crystal, space group, case, method, remark, result
indium scandium telluride InScTe₃, Cm, -, PBE+D3(BJ), -, mean interlayer spacing ⟨d⟩ 9.921 Å
tantalum niobium vanadium nitride TaNb₂V₂N₅, P3m1, "chromium at the vanadium position (Cr_V) (site 2 of 2), with 16.7% chromium", DFT-PBEsol, doubtful, cell parameter a 2.857 Å; lattice parameter c 13.81 Å; average of the 6 shortest interatomic distances from the doping site 2.088 Å; relative variation of the volume per atom -0.335 %